Computed values

Co (space group P63/mmc), cleavage through a sheet of Pt on Co sites in the (0001) plane, 4.78 Pt per nm² or 1 per 4 primitive cells of the plane, neutral cell, cut between atomic planes 1.98 Å apart; r²SCAN on rescaled PBEsol geometries (remark: not checked against measurements); change in the rigid work of separation per Pt atom (from the pure crystal's) -0.54 eV; peak traction (in rigid separation, estimated at PBEsol's peak opening) 31.5 GPa; relative change in the peak traction (from the pure crystal's, estimated at PBEsol's peak opening) -9.1 %